{"compound": "WSc2B6", "space_group": "P6/mmm, No. 191", "method": "r²SCAN", "bulk modulus [GPa]": 245}
{"compound": "K4Li2TiGe4O13", "space_group": "P4nc", "method": "r²SCAN", "bulk modulus [GPa]": 51}
{"compound": "Zr2Ti2BiSb", "space_group": "I4mm", "method": "r²SCAN", "bulk modulus [GPa]": 113}
{"compound": "AlZn6Ca2", "space_group": "P-3m1, No. 164", "method": "r²SCAN", "bulk modulus [GPa]": 62}
{"compound": "TlK4Cl5", "space_group": "I4/m, No. 87", "method": "r2SCAN+rVV10", "bulk modulus [GPa]": 22}
{"compound": "Ti4Pt5Zn", "space_group": "P4/mmm", "method": "r²SCAN", "bulk modulus [GPa]": 207}
{"compound": "TiBa2S4", "space_group": "P21/m, No. 11", "method": "r2SCAN+rVV10", "bulk modulus [GPa]": 34}
{"compound": "C14H14F2N2NiO10S2", "space_group": "P-1, No. 2", "method": "r2SCAN+rVV10", "bulk modulus [GPa]": 18}